DFT results

r2SCAN+rVV10 predicts that a Si atom (in C3H9Si; bonded to 3 C, and to O of the surface) of reacted SiMe3Cl (split into C3H10OSi (with OH from the slab, with no bond to the surface) and Cl (on Ga)) on GaN(0001), with OH on three in four of the top Ga atoms and H2O on the rest (coverage 0.95 per nm²) (remark: the slab has an unscreened polarization field; the surface is metastable, as it has a lower form; other products may be lower) has a silicon–carbon bond length of 1.86 Å, a bond length between adsorbate Si and surface O of 1.67 Å and a height h above the top non-H atom of the adsorbate-free slab of 3.1 Å.